DFT results

amorphous InGaZnO₄ generated with a cooling rate of 270 K/ps, O atom (bonded to 1 In, 1 Ga and 2 Zn; 3.69 Å from the defect) at an O vacancy holding one H (charge +1; as H on metal; the missing O was bonded to 2 In and 2 Ga; nearest metals Ga at 1.8 Å, In at 2.1 Å, Ga at 2.3 Å, In at 2.5 Å and In at 3.6 Å) by r2SCAN (remark: not checked against measurements; a learned potential made the glass; without the cell's charged background, about 0.2 eV higher per unit of positive charge; with the core hole its sign may differ) -> O 1s binding energy shift without final-state effects, relative to the O average in the defect-free film 0.58 eV, initial-state O 1s core-level shift (CLS) from the same atom's binding energy in the pristine structure 0.20 eV